Relaxed structures from a DFT study of Al(CH3CH(CH2)CH3)3 adsorbed on Al-terminated RuAl(100) precovered with 1.2 chd per nm²

They can include metastable forms and reference structures, such as a clean host or a free molecule. Learned potentials proposed many of the starting structures, and made any amorphous part.

A slab (Al73C24H43Ru54), relaxed in rev-vdW-DF2 with the first 72 atoms held:
194
Lattice="12.6974 0 0 0 12.6974 0 0 0 30" pbc="T T F"
Al 0 0 6
Al 4.233 0 6
Al 8.465 0 6
Al 2.116 2.116 6
Al 6.349 2.116 6
Al 10.581 2.116 6
Al 0 4.233 6
Al 4.233 4.233 6
Al 8.465 4.233 6
Al 2.116 6.349 6
Al 6.349 6.349 6
Al 10.581 6.349 6
Al 0 8.465 6
Al 4.233 8.465 6
Al 8.465 8.465 6
Al 2.116 10.581 6
Al 6.349 10.581 6
Al 10.581 10.581 6
Ru 2.116 0 7.496
Ru 6.349 0 7.496
Ru 10.581 0 7.496
Ru 0 2.116 7.496
Ru 4.233 2.116 7.496
Ru 8.465 2.116 7.496
Ru 2.116 4.233 7.496
Ru 6.349 4.233 7.496
Ru 10.581 4.233 7.496
Ru 0 6.349 7.496
Ru 4.233 6.349 7.496
Ru 8.465 6.349 7.496
Ru 2.116 8.465 7.496
Ru 6.349 8.465 7.496
Ru 10.581 8.465 7.496
Ru 0 10.581 7.496
Ru 4.233 10.581 7.496
Ru 8.465 10.581 7.496
Al 0 0 8.993
Al 4.233 0 8.993
Al 8.465 0 8.993
Al 2.116 2.116 8.993
Al 6.349 2.116 8.993
Al 10.581 2.116 8.993
Al 0 4.233 8.993
Al 4.233 4.233 8.993
Al 8.465 4.233 8.993
Al 2.116 6.349 8.993
Al 6.349 6.349 8.993
Al 10.581 6.349 8.993
Al 0 8.465 8.993
Al 4.233 8.465 8.993
Al 8.465 8.465 8.993
Al 2.116 10.581 8.993
Al 6.349 10.581 8.993
Al 10.581 10.581 8.993
Ru 2.116 0 10.489
Ru 6.349 0 10.489
Ru 10.581 0 10.489
Ru 0 2.116 10.489
Ru 4.233 2.116 10.489
Ru 8.465 2.116 10.489
Ru 2.116 4.233 10.489
Ru 6.349 4.233 10.489
Ru 10.581 4.233 10.489
Ru 0 6.349 10.489
Ru 4.233 6.349 10.489
Ru 8.465 6.349 10.489
Ru 2.116 8.465 10.489
Ru 6.349 8.465 10.489
Ru 10.581 8.465 10.489
Ru 0 10.581 10.489
Ru 4.233 10.581 10.489
Ru 8.465 10.581 10.489
Al 4.226 4.23 11.947
Al 10.583 10.587 11.949
Al 0.028 0.004 11.998
Al 4.204 0.001 11.973
Al 8.469 0.014 11.951
Al 2.108 2.084 11.998
Al 6.347 2.111 11.95
Al 10.593 2.125 11.975
Al 8.482 4.226 11.965
Al 12.681 4.229 11.971
Al 2.117 6.342 11.953
Al 10.578 6.327 11.964
Al 6.35 6.368 11.969
Al 0.014 8.476 11.957
Al 4.238 8.463 11.956
Al 8.454 8.463 11.955
Al 2.111 10.611 11.975
Al 6.346 10.568 11.953
Ru 6.375 4.26 13.444
Ru 10.609 8.433 13.44
Ru 4.213 2.109 13.518
Ru 8.462 2.149 13.539
Ru 2.112 4.23 13.503
Ru 4.262 6.349 13.524
Ru 8.467 6.323 13.496
Ru 12.666 6.39 13.519
Ru 2.1 8.443 13.495
Ru 4.233 10.584 13.5
Ru 8.46 10.587 13.506
Ru 12.688 10.578 13.517
Ru 6.362 12.695 13.509
Ru 10.575 12.692 13.518
Ru 0.02 2.102 13.556
Ru 10.543 4.269 13.552
Ru 6.356 8.433 13.551
Ru 2.103 0.027 13.895
Al 6.332 2.159 14.732
Al 4.276 4.238 14.726
Al 12.668 4.263 14.737
Al 2.114 6.335 14.746
Al 8.517 8.441 14.736
Al 8.472 0.02 14.766
Al 10.589 2.148 14.768
Al 4.219 8.46 14.762
Al 2.111 10.473 14.766
Al 10.569 10.505 14.753
Al 6.35 10.554 14.761
Al 4.335 12.687 14.803
Al 12.572 12.675 14.905
Al 2.144 2.28 14.993
Al 8.448 4.259 15.043
Al 6.372 6.319 15.031
Al 10.559 6.386 15.007
Al 12.681 8.482 14.987
Al 1.959 0.212 16.578
H 6.817 3.746 16.697
H 11.882 12.104 16.706
H 3.556 4.002 16.932
C 7.621 4.504 16.911
C 6.976 5.906 16.919
H 7.822 6.628 16.974
H 1.165 3.021 17.084
H 12.363 5.209 17.052
C 10.634 6.544 17.084
C 12.632 8.523 17.053
C 2.085 2.412 17.174
H 1.308 6.831 17.163
H 2.99 10.02 17.21
H 0.654 9.314 17.323
C 0.033 12.504 17.317
H 9.85 5.845 17.413
C 10.29 7.929 17.437
C 11.255 8.897 17.424
H 4.357 12.373 17.361
H 10.046 0.58 17.532
H 4.85 1.896 17.459
H 5.45 10.26 17.485
C 11.995 6.086 17.639
C 3.207 3.314 17.743
C 0.381 7.187 17.672
H 9.258 8.18 17.711
H 11.014 9.929 17.705
H 0.311 11.563 17.834
C 3.362 12.103 17.783
H 1.812 1.763 18.033
H 12.167 1.814 17.953
C 3.373 10.591 18.09
C 4.428 2.545 18.243
C 8.216 4.131 18.221
H 5.349 5.366 18.233
C 6.153 6.121 18.189
H 5.652 7.105 18.187
C 12.075 0.778 18.332
H 8.858 3.24 18.266
C 4.795 10.093 18.359
C 10.578 0.487 18.495
H 1.804 4.82 18.487
H 5.221 3.231 18.572
H 4.816 9.017 18.594
H 11.849 5.691 18.661
H 0.686 7.356 18.722
H 3.346 12.647 18.746
C 2.647 4.214 18.851
H 10.419 12.159 18.87
H 4.16 1.909 19.101
H 1.438 10.564 19.146
H 10.108 1.186 19.205
H 3.417 4.896 19.244
H 5.234 10.639 19.211
C 2.48 10.242 19.285
C 7.99 4.823 19.354
C 7.048 5.996 19.435
H 2.473 9.156 19.467
H 7.628 6.931 19.568
C 0.06 0.7 19.702
H 1.15 0.851 19.651
H 2.28 3.598 19.69
H 2.861 10.736 20.194
H 12.59 12.405 20.152
H 8.492 4.524 20.28
H 6.431 5.907 20.349
H 12.347 1.457 20.388
